Calculated properties

forsterite (magnesium orthosilicate) by GGA-PBEsol → total magnetic moment per atom 0.00 μB/atom
Hf5Ga3 (P63/mcm) by r²SCAN → total magnetic moment per atom 0.10 μB/atom